Calculated properties

When Fe2Pd4CuPt [Cmmm, No. 65] (P = 12 GPa) is calculated with EAM (force field) (remark: without LO-TO splitting), the highest phonon wavenumber at q = 0 (without LO–TO splitting) is 273 1/cm. We ran HSE06 hybrid DFT on Mg5S4Te [R3m] and found that its calculated Eg^dir is 2.109 eV and its hole eff. mass (directional harmonic avg.) is 0.454 m₀.